Task: estimate the HSE06 result for pyrite-type SnO2 (Pa-3).
Answer: computed minimum vertical band gap 2.098 eV
When SnO2 (P42/mnm) is measured, the band gap is 3.6 eV (n-type).

Task: estimate the PBE result for AuCu3-type In₃Y.
Answer: bulk modulus K 54 GPa

Q: What does PET-OMat-S+D3(BJ) (machine-learned potential) give for Sn2Hf2S7Se (P3m1)?
A: The heat of formation is -1.10 eV atom⁻¹.

Q: What does PBE give for m-lithium zirconate (+1.5% (001) biaxial strain)?
A: The m_e* is 0.79 m₀.